According to HSE, cubic LuAuSn (F$\bar{4}$3m) has a theoretical band gap of 0.1 eV.